First-principles data

NbMo2ReS8 (P-6m2) (+0.8% biaxial strain in the (0001) plane) was studied in PBE+D3(BJ), where its perpendicular strain ε⊥ along the (0001) normal equals -0.208 %. Within DFT (PBE), CdMnTe2 (Cm) (+3.6% uniaxial strain along [010]) is found to have a total magnetic moment per atom of 0.00 μ_B/atom. Within PBE+rVV10L, ZrRu3C (Pm-3m) (at 6 GPa) is found to have a calculated electronic band gap of 0.00 eV. Within optB88-vdW, Sn2S3Se (P3m1) is found to have a conduction-band effective mass of 0.35 mₑ. Si2GeSn (Pmm2) was studied in PET-MAD-S 1.6 (machine-learned potential), where its lowest q = 0 optical phonon frequency ν_opt (minus sign if imaginary) equals 89.30 cm⁻¹. Within DFT (PBEsol), Ni4SiGe3 (Pm) (-0.8% biaxial strain in the (100) plane) is found to have a cell volume per atom of 12.7 Å³/atom. Within DFT (PBE), MgCdZn2O4 (P-42m) is found to have an E_form of -1.59 eV/atom. Within HSE06@PBE, Zn2GeSiN4 (P21) (+4.5% biaxial strain in the (100) plane) is found to have a calculated minimum direct band gap of 3.133 eV. Ti2NbN3 (P-3m1) (on the lattice of Zr2NbN3) was studied in AM05, where its electronic density of states near the Fermi level (within about 0.2 eV) equals 0.569 states/eV per atom. SnSiO4 (C2) (+0.8% uniaxial strain along [010]) was studied in SevenNet-0 (machine-learned potential), where its cell volume per atom equals 19.2 Å³/atom. Within DFT (PBE), BaCaRe2H18 (P-3m1) (+2.4% uniaxial strain along [0001]) is found to have a mean transverse normal strain of -0.703 %. Within DFT (PBE), Ba3SnTi2O9 (P4/mmm) (at 8 GPa) is found to have a cell length a of 4.020 Å, a lattice parameter c of 12.02 Å, a density of 6.584 g/cm3, a mean distance to the closest neighbouring atom of 2.152 Å, a minimum first-shell distance around Ti of 1.951 Å and a maximum first-shell bond length around titanium of 2.010 Å.